hydroxylated m-HfO2(001) (7.6 bridging OH nm⁻²) after exchange of 3.8 OH nm⁻² for F, 1.05 nm² cell by r²SCAN+rVV10 -> broken back-bond count per simulation cell 0.0